Simulation summary

crystal & case & method & remark & result \\
\hline
reaction Ru(tmm)* → Ru(CH2C(CH)CH2)* + H* on Ru(10-11) & tmm: trimethylenemethane & harmonic transition-state theory on RPBE//rev-vdW-DF2 & - & log10 of the forward rate constant in s⁻¹ at 200 °C 8.7; log10 of the forward rate constant in s⁻¹ at 300 °C 9.5; log10 of the forward rate constant in s⁻¹ at 400 °C 10.0; log10(k_rev/s⁻¹) at 300 °C, per site at unit coverages 7.3 \\
opening of the surface-bound cyclo[BBB] ring into an adsorbed BBB chain on the (321) face of molybdenum & - & harmonic transition-state theory on rev-vdW-DF2 & this method missed its lab check on barriers & log10 of the forward rate constant in s⁻¹ at 200 °C 11.5; log10 of the forward rate constant in s⁻¹ at 300 °C 11.8; log10 of the forward rate constant in s⁻¹ at 400 °C 12.0; lg(k_rev/s⁻¹) at 300 °C 9.3 \\